Simulation summary

## gaseous SiF2(OH)2, name: difluorodihydroxysilane
binary-encounter-Bethe (BEB) theory on Hartree-Fock orbitals with an ωB97M-V threshold results
remark: not checked against measurements
peak total electron-impact ionization cross section: 7.19 Å²
electron energy at the peak of the ionization cross section: 109 eV

## gaseous Ga(iPr)3, name: triisopropylgallium
binary-encounter-Bethe (BEB) theory on Hartree-Fock orbitals with an ωB97M-V threshold results
remark: not checked against measurements
peak total electron-impact ionization cross section: 28.0 Å²
electron energy at the peak of the ionization cross section: 74 eV

## gaseous CCl4, name: carbon tetrachloride
binary-encounter-Bethe (BEB) theory on Hartree-Fock orbitals with an ωB97M-V threshold results
peak total electron-impact ionization cross section: 13.8 Å²

## gaseous Ru(PhEt)(chd), name: (1,3-cyclohexadiene)(ethylbenzene)ruthenium
binary-encounter-Bethe (BEB) theory on Hartree-Fock orbitals with an ωB97M-V threshold results
remark: not checked against measurements; Hartree-Fock's electronic state may differ from DFT's
peak total electron-impact ionization cross section: 38.2 Å²
electron energy at the peak of the ionization cross section: 74 eV